First-principles data

Within LDA, the TiN/2.5 nm HfO2/0.4 nm SiO2 gate stack is found to have a threshold voltage of -0.395 V, a log10 of the gate leakage of -2.08 A/cm², an effective work function of 3.80 eV and a work of separation of 3.40 J/m².